DFT results

Ca₂Mn₃FeC₄ (C2) by r2SCAN (remark: doubtful: it includes the strain energy of another functional's geometry) -> mixing energy relative to CaFe₂C₂ and CaMn₂C₂ in the Fddd structure 2.868 meV/atom
Mg₂Co₃CuO₆ (Pm) by PBEsol (remark: not the ground state) -> total magnetic moment per atom 0.69 μ_B/atom
La₃ScO₆ (Amm2), (010) facet, 18.7 Å film by r²SCAN+D3(BJ) -> E_vac − E_CBM 1.44 eV
Sc₃Ti₅N₈ (R3̄m) by PBEsol -> enthalpy of formation -1.99 eV per atom